Sc3AlN4 in C2/m was studied in HSE06, where its theoretical band gap equals 1.29 eV.